Computed values

SrCa$_2$Pt$_7$B$_2$ (space group R$\bar{3}$m, no. 166) | DFT (r2SCAN) | bare conduction-electron plasma energy E$_p$ 3.08 eV | minimum principal-axis bare plasma energy ħω_p,min 2.62 eV | lowest volume plasmon energy E$_p$ 12.61 eV | plasmonic figure of merit −ε′/ε″ at 633 nm 0.46 | total solar absorptance of an opaque surface 39 % | luminous transmittance T$_{lum}$ for a 10 nm thin film 29 %
Hf8C3N2 (space group C2/m) | DFT (r2SCAN) | volume-specific absorption cross-section σ$_{abs}$/V of a small sphere in H₂O (400–700 nm) 17 μm²/μm³ | volume-specific absorption cross-section σ$_{abs}$/V of a small sphere in H₂O (700–1350 nm) 6.4 μm²/μm³
Pb(HF$_2$)$_2$ (space group Fddd, no. 70) | DFT (r2SCAN) | F 2p orbital occupancy per atom 5.6 | fluorine 2p band centre (filled states only, valence band top at zero) -2.92 eV
CsGaS$_3$ (space group P2$_1$/c, no. 14) | r2SCAN+rVV10 | stiffness matrix element C$_{44}$ 8.9 GPa | stiffness matrix element C$_{55}$ 5.9 GPa | stiffness matrix element C$_{66}$ 12.3 GPa | stiffness matrix element C$_{15}$ 1.9 GPa | stiffness matrix element C$_{25}$ 1.8 GPa | stiffness matrix element C$_{35}$ -6.9 GPa
N$_2$S$_3$O (space group Cc, no. 9) | r2SCAN + spin-orbit coupling | hole-band spin splitting 8 meV | valence-band spin-splitting coefficient α 0.06 eV Å | spin splitting of the conduction band 3 meV
FeSe$_2$O$_5$ (space group C2/c, no. 15) | r2SCAN+U | Fe 3d orbital occupancy per atom 6.1 | iron 3d band centre (filled states only, valence band top at zero) -3.37 eV | Se 4p orbital occupancy per atom 2.0 | selenium 4p band centre (filled states only, valence band top at zero) -6.37 eV | O 2p orbital occupancy per atom 4.8 | oxygen 2p band centre (filled states only, valence band top at zero) -4.40 eV
Ti$_4$Co$_2$Ga$_5$ (space group P2/m, no. 10) | DFT (r2SCAN) | 3d-projected local density of states at the Fermi level per eV per titanium atom 0.59 | 3d-projected local density of states at the Fermi level per eV per cobalt atom 0.33 | 4s-projected local density of states at the Fermi level per eV per gallium atom 0.016 | 4p-projected local density of states at the Fermi level per eV per gallium atom 0.15
Ba$_3$Ca$_2$ (space group Cmcm, no. 63) | DFT (r2SCAN) | modulus of rigidity 7.2 GPa | E-modulus 17.7 GPa | Poisson's ratio 0.23 | ρ 2.90 g cm⁻³ | K 10.7 GPa | universal anisotropy factor A$_U$ 0.27